H/Si(001)-(2×1) with unrebonded SB-type steps, reaction H* + H* → H2(g) (recombinative desorption) at two neighbouring atoms of a step's edge (Si-H and Si-H), 4.73 nm² simulation cell | HSE06-D3(BJ)//r2SCAN+rVV10 (remark: not checked against measurements) | reaction energy (to the separated products) 2.32 eV
surface reaction AlHI_ads → AlI_ads + H_ads on NiAl(110), Al/Ni termination | optB88-vdW//rev-vdW-DF2 (remark: this method puts whole depositions too far uphill) | reaction energy (each species adsorbed separately) -0.14 eV
reaction iPr-amd* + O* → CH3CH(CH2)NC(CH3)NCH(CH3)CH3* + OH* on Co(0001), iPr-amd: N,N'-diisopropylacetamidinate | rev-vdW-DF2 (remark: not checked against measurements) | reaction energy (each species adsorbed separately) 0.13 eV
amorphous Si2N2O with surface coverages of 1.7 nm⁻² for NH2, 3.4 nm⁻² for OH and 3.4 nm⁻² for NH, reaction NH2* + BuSH → SBu* + NH3 (BuSH = butanethiol), 1.18 nm² periodic slab model | HSE06-D3(BJ)//r2SCAN+rVV10 (remark: not checked against measurements; its edge-sharing tetrahedra may be unusually reactive; one patch of a glass that a learned potential made; the gaseous product is hardly bound there; the slab has a lower form) | reaction energy (from the separated reactants to the adsorbed products) -0.44 eV
the reaction CH3CH2CH2CH2* → CH3CH2CH2CH* + H* on Ru(10-15) | rev-vdW-DF2 (remark: not checked against measurements) | reaction energy (each species adsorbed separately) -0.17 eV
Mo(110) with 0.9×10¹⁴ Br/cm² on its terrace, etch step *Mo + *Br → MoBr(g) (the Mo is an adatom, and takes Br from the terrace), in-plane supercell area: 1.12 nm2 | RPBE//r2SCAN+rVV10 (remark: not checked against measurements; the open-shell product is less sure) | reaction energy (to the separated products) 4.84 eV | desorption energy of the gaseous product 4.38 eV
α-cristobalite SiO2(101) with 4.9 single silanols per nm², reaction O-Zr(C5H5)(NMe2)2* + O3 → O-Zr(C5H5)(NMe2)(NMeCH2-OOOH)* (oxidant's insertion; following O-H* + ZrCp(NMe2)3 → O-Zr(C5H5)(NMe2)2* + HNMe2; the grafted Zr is bonded to one O of the surface), 1.63 nm² cell | rev-vdW-DF2//r2SCAN+rVV10 (remark: not checked against measurements) | reaction energy (from the separated reactants to the product) -1.93 eV | reaction energy (from the separated reactants to the product, at the best site found) -2.34 eV
the reaction cyclo[CH2CH2CHCHCH]* → CpH* + H* on Si-terminated NbSi2(10-12) | r2SCAN+rVV10//rev-vdW-DF2 (remark: not checked against measurements) | reaction energy (each species adsorbed separately) 0.05 eV